Calculated properties

Co2AuTe4 in Fd-3m by r2SCAN meta-GGA => unscreened Drude plasma energy 3.10 eV, energy of the lowest-lying plasmon 17.74 eV, interband transition threshold 0.49 eV, percentage of solar radiation absorbed by an opaque slab 52 %, luminous transmittance T_lum for a 10 nm thin film 30 %, mean ε2 over 800–2500 nm (interband only, no Drude term) 20
Sc2Ni2In in No. 65 by r2SCAN meta-GGA => unscreened Drude plasma energy 4.61 eV, minimum principal-axis bare plasma energy ħω_p,min 2.70 eV, energy of the lowest-lying plasmon 12.50 eV, plasmonic FOM (−Re ε/Im ε) at 633 nm 0.05, percentage of solar radiation absorbed by an opaque slab 41 %, luminous transmittance T_lum for a 10 nm thin film 28 %
Hf6Pt7Al16 in No. 225 by r2SCAN meta-GGA => unscreened Drude plasma energy 2.85 eV, percentage of solar radiation absorbed by an opaque slab 50 %, luminous transmittance T_lum for a 10 nm thin film 27 %, mean ε2 over 800–2500 nm (interband only, no Drude term) 22
MgZr2Nb in No. 123 by r2SCAN meta-GGA => unscreened Drude plasma energy 3.71 eV, minimum principal-axis bare plasma energy ħω_p,min 3.35 eV, energy of the lowest-lying plasmon 16.39 eV, percentage of solar radiation absorbed by an opaque slab 40 %, luminous transmittance T_lum for a 10 nm thin film 21 %, width of the hyperbolic frequency range 0.00 eV
Ca2Ir3PdSi4 in P-4m2 by r2SCAN meta-GGA => unscreened Drude plasma energy 4.00 eV, minimum principal-axis bare plasma energy ħω_p,min 2.47 eV, energy of the lowest-lying plasmon 18.51 eV, plasmonic FOM (−Re ε/Im ε) at 633 nm 0.80, percentage of solar radiation absorbed by an opaque slab 35 %, luminous transmittance T_lum for a 10 nm thin film 36 %
SrPt6Ga12 in No. 166 by r2SCAN meta-GGA => unscreened Drude plasma energy 2.14 eV, energy of the lowest-lying plasmon 15.26 eV, percentage of solar radiation absorbed by an opaque slab 41 %, luminous transmittance T_lum for a 10 nm thin film 16 %, width of the hyperbolic frequency range 0.00 eV, mean ε2 over 800–2500 nm (interband only, no Drude term) 36
BaRuSi in Cmcm by r2SCAN+rVV10 => unscreened Drude plasma energy 2.17 eV, minimum principal-axis bare plasma energy ħω_p,min 1.93 eV, energy of the lowest-lying plasmon 10.75 eV, percentage of solar radiation absorbed by an opaque slab 60 %, luminous transmittance T_lum for a 10 nm thin film 44 %, width of the hyperbolic frequency range 0.00 eV
Li2La2Rh4B in No. 139 by r2SCAN meta-GGA => unscreened Drude plasma energy 3.97 eV, minimum principal-axis bare plasma energy ħω_p,min 3.44 eV, energy of the lowest-lying plasmon 11.18 eV, percentage of solar radiation absorbed by an opaque slab 48 %, luminous transmittance T_lum for a 10 nm thin film 23 %, width of the hyperbolic frequency range 0.00 eV
UCu4Au in No. 216 by r2SCAN meta-GGA => unscreened Drude plasma energy 1.51 eV, energy of the lowest-lying plasmon 11.74 eV, percentage of solar radiation absorbed by an opaque slab 46 %, luminous transmittance T_lum for a 10 nm thin film 20 %, mean ε2 over 800–2500 nm (interband only, no Drude term) 37
Mg4In5Ga in P4/mmm by r2SCAN meta-GGA => unscreened Drude plasma energy 7.88 eV, minimum principal-axis bare plasma energy ħω_p,min 6.56 eV, energy of the lowest-lying plasmon 11.66 eV, plasmonic FOM (−Re ε/Im ε) at 633 nm 1.8, percentage of solar radiation absorbed by an opaque slab 14 %, luminous transmittance T_lum for a 10 nm thin film 14 %
Ti3Ir2Sn3 in No. 189 by r2SCAN meta-GGA => unscreened Drude plasma energy 3.26 eV, minimum principal-axis bare plasma energy ħω_p,min 2.73 eV, energy of the lowest-lying plasmon 15.80 eV, percentage of solar radiation absorbed by an opaque slab 43 %, luminous transmittance T_lum for a 10 nm thin film 17 %, width of the hyperbolic frequency range 0.00 eV
ScTi3Sb2 in I4mm by r2SCAN meta-GGA => unscreened Drude plasma energy 2.36 eV, minimum principal-axis bare plasma energy ħω_p,min 2.00 eV, energy of the lowest-lying plasmon 16.78 eV, percentage of solar radiation absorbed by an opaque slab 48 %, luminous transmittance T_lum for a 10 nm thin film 35 %, width of the hyperbolic frequency range 0.00 eV
La2Mg4PtAu in No. 38 by r2SCAN meta-GGA => unscreened Drude plasma energy 3.25 eV, minimum principal-axis bare plasma energy ħω_p,min 2.71 eV, energy of the lowest-lying plasmon 11.12 eV, plasmonic FOM (−Re ε/Im ε) at 633 nm 0.32, percentage of solar radiation absorbed by an opaque slab 39 %, luminous transmittance T_lum for a 10 nm thin film 24 %
AgAu6Al in P4/mmm by r2SCAN meta-GGA => unscreened Drude plasma energy 7.67 eV, plasmonic FOM (−Re ε/Im ε) at 633 nm 1.5, percentage of solar radiation absorbed by an opaque slab 22 %, luminous transmittance T_lum for a 10 nm thin film 43 %, width of the hyperbolic frequency range 0.00 eV, mean ε2 over 800–2500 nm (interband only, no Drude term) 21
ordered Sn2Se0.5S2.5 in No. 12 by r2SCAN+rVV10 => unscreened Drude plasma energy 2.89 eV, minimum principal-axis bare plasma energy ħω_p,min 1.10 eV, energy of the lowest-lying plasmon 16.92 eV, percentage of solar radiation absorbed by an opaque slab 62 %, luminous transmittance T_lum for a 10 nm thin film 45 %, width of the hyperbolic frequency range 0.26 eV
SrAg2Zn3 in No. 191 by r2SCAN meta-GGA => unscreened Drude plasma energy 6.61 eV, minimum principal-axis bare plasma energy ħω_p,min 6.21 eV, energy of the lowest-lying plasmon 9.16 eV, plasmonic FOM (−Re ε/Im ε) at 633 nm 1.1, percentage of solar radiation absorbed by an opaque slab 23 %, luminous transmittance T_lum for a 10 nm thin film 36 %
Sc3Co2 in No. 164 by r2SCAN meta-GGA => unscreened Drude plasma energy 2.56 eV, energy of the lowest-lying plasmon 12.71 eV, percentage of solar radiation absorbed by an opaque slab 46 %, luminous transmittance T_lum for a 10 nm thin film 23 %, mean ε2 over 800–2500 nm (interband only, no Drude term) 35
ScCuAuZn in No. 216 by r2SCAN meta-GGA => unscreened Drude plasma energy 5.85 eV, energy of the lowest-lying plasmon 13.07 eV, plasmonic FOM (−Re ε/Im ε) at 633 nm 1.5, percentage of solar radiation absorbed by an opaque slab 33 %, luminous transmittance T_lum for a 10 nm thin film 52 %, mean ε2 over 800–2500 nm (interband only, no Drude term) 35
La2Cu4AlGe3 in No. 115 by r2SCAN meta-GGA => unscreened Drude plasma energy 4.49 eV, minimum principal-axis bare plasma energy ħω_p,min 3.53 eV, energy of the lowest-lying plasmon 14.64 eV, percentage of solar radiation absorbed by an opaque slab 44 %, luminous transmittance T_lum for a 10 nm thin film 26 %, width of the hyperbolic frequency range 0.00 eV
Ca2Cu3AgSn4 in No. 115 by r2SCAN meta-GGA => unscreened Drude plasma energy 5.77 eV, minimum principal-axis bare plasma energy ħω_p,min 5.46 eV, energy of the lowest-lying plasmon 12.30 eV, plasmonic FOM (−Re ε/Im ε) at 633 nm 0.91, percentage of solar radiation absorbed by an opaque slab 35 %, luminous transmittance T_lum for a 10 nm thin film 47 %
CaCuSn2 in No. 11 by r2SCAN meta-GGA => unscreened Drude plasma energy 4.91 eV, minimum principal-axis bare plasma energy ħω_p,min 2.46 eV, energy of the lowest-lying plasmon 12.58 eV, percentage of solar radiation absorbed by an opaque slab 44 %, luminous transmittance T_lum for a 10 nm thin film 25 %, width of the hyperbolic frequency range 0.00 eV
LaPd8Ga4 in I4/mmm by r2SCAN meta-GGA => unscreened Drude plasma energy 4.37 eV, minimum principal-axis bare plasma energy ħω_p,min 4.15 eV, plasmonic FOM (−Re ε/Im ε) at 633 nm 0.27, percentage of solar radiation absorbed by an opaque slab 37 %, luminous transmittance T_lum for a 10 nm thin film 26 %, width of the hyperbolic frequency range 0.00 eV
SrRhCu2Ga4 in No. 166 by r2SCAN meta-GGA => unscreened Drude plasma energy 5.05 eV, minimum principal-axis bare plasma energy ħω_p,min 1.07 eV, energy of the lowest-lying plasmon 13.36 eV, plasmonic FOM (−Re ε/Im ε) at 633 nm 0.26, percentage of solar radiation absorbed by an opaque slab 40 %, luminous transmittance T_lum for a 10 nm thin film 37 %
YbNiSn in No. 62 by r2SCAN meta-GGA => unscreened Drude plasma energy 2.93 eV, minimum principal-axis bare plasma energy ħω_p,min 2.39 eV, energy of the lowest-lying plasmon 13.73 eV, plasmonic FOM (−Re ε/Im ε) at 633 nm 0.11, percentage of solar radiation absorbed by an opaque slab 44 %, luminous transmittance T_lum for a 10 nm thin film 33 %
AgIn12Bi3 in No. 123 by r2SCAN meta-GGA => unscreened Drude plasma energy 6.22 eV, minimum principal-axis bare plasma energy ħω_p,min 4.15 eV, energy of the lowest-lying plasmon 11.27 eV, plasmonic FOM (−Re ε/Im ε) at 633 nm 1.4, percentage of solar radiation absorbed by an opaque slab 17 %, luminous transmittance T_lum for a 10 nm thin film 15 %
La6As2PTe3 in C2/m by r2SCAN+rVV10 => unscreened Drude plasma energy 3.09 eV, minimum principal-axis bare plasma energy ħω_p,min 2.64 eV, energy of the lowest-lying plasmon 1.41 eV, transparency window width above the plasmon energy 0.43 eV, percentage of solar radiation absorbed by an opaque slab 64 %, luminous transmittance T_lum for a 10 nm thin film 62 %
Zr3Ga4 in Cmcm by r2SCAN meta-GGA => unscreened Drude plasma energy 3.28 eV, minimum principal-axis bare plasma energy ħω_p,min 3.19 eV, energy of the lowest-lying plasmon 15.77 eV, percentage of solar radiation absorbed by an opaque slab 49 %, luminous transmittance T_lum for a 10 nm thin film 26 %, width of the hyperbolic frequency range 0.00 eV
Ti4Ru5Al in P4/mmm by r2SCAN meta-GGA => unscreened Drude plasma energy 4.21 eV, minimum principal-axis bare plasma energy ħω_p,min 3.05 eV, energy of the lowest-lying plasmon 14.89 eV, percentage of solar radiation absorbed by an opaque slab 45 %, luminous transmittance T_lum for a 10 nm thin film 11 %, width of the hyperbolic frequency range 0.00 eV
LaNiCu2 in No. 160 by r2SCAN meta-GGA => unscreened Drude plasma energy 3.77 eV, minimum principal-axis bare plasma energy ħω_p,min 2.58 eV, energy of the lowest-lying plasmon 8.92 eV, plasmonic FOM (−Re ε/Im ε) at 633 nm 0.33, percentage of solar radiation absorbed by an opaque slab 38 %, luminous transmittance T_lum for a 10 nm thin film 28 %
La9Ga4 in No. 87 by r2SCAN meta-GGA => unscreened Drude plasma energy 1.85 eV, minimum principal-axis bare plasma energy ħω_p,min 1.66 eV, energy of the lowest-lying plasmon 11.51 eV, plasmonic FOM (−Re ε/Im ε) at 633 nm 0.16, percentage of solar radiation absorbed by an opaque slab 38 %, luminous transmittance T_lum for a 10 nm thin film 19 %
AgSnTeSe4 in No. 74 by r2SCAN+rVV10 => unscreened Drude plasma energy 2.41 eV, minimum principal-axis bare plasma energy ħω_p,min 1.74 eV, energy of the lowest-lying plasmon 16.37 eV, percentage of solar radiation absorbed by an opaque slab 58 %, luminous transmittance T_lum for a 10 nm thin film 26 %, width of the hyperbolic frequency range 0.00 eV
Sc2MnSi3 in No. 194 by r2SCAN meta-GGA => unscreened Drude plasma energy 2.78 eV, minimum principal-axis bare plasma energy ħω_p,min 2.62 eV, energy of the lowest-lying plasmon 18.14 eV, percentage of solar radiation absorbed by an opaque slab 46 %, luminous transmittance T_lum for a 10 nm thin film 22 %, width of the hyperbolic frequency range 0.00 eV